DFT results

r2SCAN+rVV10 predicts that Au2La5N2 (space group Ima2, no. 46) has a V_zz(Au) of 17.8 ×10²¹ V/m², a η_Q(Au) of 0.77, an abs(C_Q) for Au of 236 MHz and an Au NQR frequency ν_NQR (highest line) of 129 MHz.

r2SCAN gives V3IrN (space group Cmcm) a V_zz(Ir) of 9.85 ×10²¹ V/m², a η_Q(Ir) of 0.50, an abs(C_Q) for Ir of 194 MHz and an Ir NQR frequency ν_NQR (highest line) of 101 MHz.

r2SCAN gives Al4Ir2La3 (space group C2/m, no. 12) a V_zz(Ir) of 11.1 ×10²¹ V/m², a η_Q(Ir) of 0.72, an abs(C_Q) for Ir of 220 MHz and an Ir NQR frequency ν_NQR (highest line) of 119 MHz.

r2SCAN gives AlZn2PtY (space group Imm2, no. 44) a V_zz(Pt) of 15.7 ×10²¹ V/m² and a η_Q(Pt) of 0.79.

r2SCAN gives MgY4La5 (space group P4/mmm, no. 123) a V_zz(Mg) of -0.08 ×10²¹ V/m², a η_Q(Mg) of 0.00, an abs(C_Q) for Mg of 0.387 MHz and a Mg NQR frequency ν_NQR (highest line) of 0.116 MHz.

r2SCAN gives Co5Ir (space group P-62m) a V_zz(Ir) of -0.91 ×10²¹ V/m², a η_Q(Ir) of 0.00, an abs(C_Q) for Ir of 18.0 MHz and an Ir NQR frequency ν_NQR (highest line) of 9.02 MHz.

r2SCAN+rVV10 predicts that BiAuPtBaSb (space group P21/m, no. 11) has a V_zz(Au) of -6.71 ×10²¹ V/m², a η_Q(Au) of 0.01, an abs(C_Q) for Au of 88.7 MHz and an Au NQR frequency ν_NQR (highest line) of 44.4 MHz.

r2SCAN+rVV10 gives RbAuPaSe3 (space group Cmcm) a V_zz(Au) of -10.2 ×10²¹ V/m² and a η_Q(Au) of 0.21.

r2SCAN predicts that Sn2PtCa8 (space group C2/m, no. 12) has a V_zz(Pt) of 4.83 ×10²¹ V/m² and a η_Q(Pt) of 0.02.

r2SCAN gives OsK2Cs3O6 (space group C2/m, no. 12) a V_zz(Os) of 23.5 ×10²¹ V/m² and a η_Q(Os) of 0.77.

r2SCAN gives IrSrTeO6 (space group P-31c, no. 163) a V_zz(Ir) of -31.0 ×10²¹ V/m² and a η_Q(Ir) of 0.31.

r2SCAN predicts that IrRh2Co (space group Pmmm, no. 47) has a V_zz(Ir) of 2.31 ×10²¹ V/m², a η_Q(Ir) of 0.08, an abs(C_Q) for Ir of 45.6 MHz and an Ir NQR frequency ν_NQR (highest line) of 22.8 MHz.

r2SCAN gives In7Pt2Ca (space group I4/mmm, no. 139) a V_zz(Pt) of 1.95 ×10²¹ V/m² and a η_Q(Pt) of 0.00.

r2SCAN predicts that Al3Ga4AuBa2 (space group P-4m2, no. 115) has a V_zz(Au) of -5.52 ×10²¹ V/m² and a η_Q(Au) of 0.00.

r2SCAN+rVV10 gives PtIrSe4 (space group P2/m) a V_zz(Ir) of 11.4 ×10²¹ V/m², a η_Q(Ir) of 0.02, an abs(C_Q) for Ir of 224 MHz and an Ir NQR frequency ν_NQR (highest line) of 112 MHz.

r2SCAN predicts that Ir2CoTe6 (space group C2/m, no. 12) has a V_zz(Ir) of 9.41 ×10²¹ V/m² and a η_Q(Ir) of 0.97.

r2SCAN predicts that Sc3YLa (space group C2/m, no. 12) has a V_zz(La) of -8.33 ×10²¹ V/m², a η_Q(La) of 0.36, an abs(C_Q) for La of 41.5 MHz, a La NQR frequency ν_NQR (highest line) of 8.77 MHz, a V_zz(Y) of -3.05 ×10²¹ V/m² and a η_Q(Y) of 0.41.

r2SCAN gives Pt4LaGe12 (space group Im-3, no. 204) a V_zz(Pt) of 6.34 ×10²¹ V/m² and a η_Q(Pt) of 0.00.

r2SCAN predicts that PtNiGe2 (space group Pmc21, no. 26) has a V_zz(Pt) of 7.45 ×10²¹ V/m² and a η_Q(Pt) of 0.72.

r2SCAN gives ZnCu3Pt2 (space group Cmmm, no. 65) a V_zz(Pt) of 4.27 ×10²¹ V/m² and a η_Q(Pt) of 0.47.

r2SCAN gives La4MnZn (space group C2/m) a V_zz(Mn) of 2.09 ×10²¹ V/m², a η_Q(Mn) of 0.30, an abs(C_Q) for Mn of 16.7 MHz, a Mn NQR frequency ν_NQR (highest line) of 4.92 MHz, a V_zz(Zn) of 1.96 ×10²¹ V/m² and a η_Q(Zn) of 0.34.

r2SCAN predicts that AlGaPt2La (space group I-4m2, no. 119) has a V_zz(Pt) of -9.22 ×10²¹ V/m² and a η_Q(Pt) of 0.19.

r2SCAN predicts that Ca2MnPt3 (space group R-3m) has a V_zz(Pt) of -27.3 ×10²¹ V/m² and a η_Q(Pt) of 0.85.

r2SCAN gives IrLa5Ge2 (space group Pbam, no. 55) a V_zz(Ir) of 26.4 ×10²¹ V/m², a η_Q(Ir) of 0.96, an abs(C_Q) for Ir of 521 MHz and an Ir NQR frequency ν_NQR (highest line) of 298 MHz.

r2SCAN+rVV10 predicts that ZrInAuTe3 (space group Cmcm, no. 63) has a V_zz(Au) of 3.31 ×10²¹ V/m², a η_Q(Au) of 0.44, an abs(C_Q) for Au of 43.8 MHz and an Au NQR frequency ν_NQR (highest line) of 22.6 MHz.

r2SCAN gives Zn2Au2Ni (space group C2/m, no. 12) a V_zz(Au) of -6.32 ×10²¹ V/m² and a η_Q(Au) of 0.18.

r2SCAN predicts that IrCo3Hf2 (space group R-3m, no. 166) has a V_zz(Ir) of -22.1 ×10²¹ V/m², a η_Q(Ir) of 0.00, an abs(C_Q) for Ir of 436 MHz and an Ir NQR frequency ν_NQR (highest line) of 218 MHz.

r2SCAN gives PtPd9Cr2 (space group P4/mmm, no. 123) a V_zz(Pt) of -4.18 ×10²¹ V/m² and a η_Q(Pt) of 0.00.

r2SCAN gives Pt3Ga7 (space group Im-3m) a V_zz(Pt) of -12.3 ×10²¹ V/m² and a η_Q(Pt) of 0.00.

r2SCAN gives SnPtCe (space group Pnma, no. 62) a V_zz(Pt) of 13.6 ×10²¹ V/m² and a η_Q(Pt) of 0.47.

r2SCAN predicts that IrCa2 (space group I4/mcm, no. 140) has a V_zz(Ir) of -28.3 ×10²¹ V/m² and a η_Q(Ir) of 0.00.

r2SCAN+rVV10 gives AlAuSrBa (space group R3m, no. 160) a V_zz(Au) of 27.7 ×10²¹ V/m², a η_Q(Au) of 0.00, an abs(C_Q) for Au of 367 MHz and an Au NQR frequency ν_NQR (highest line) of 183 MHz.